Q: What does r2SCAN give for cleavage through a sheet of interstitial He in the (100) plane of Cu (Fm-3m) (3.92 He per nm² or 1 per 4 primitive cells of the plane, neutral cell, cut between atomic planes 1.79 Å apart, with He on the relaxed surface after cleaving) (remark: the height means little)?
A: The height h_He above the highest host surface atom is 3.83 Å.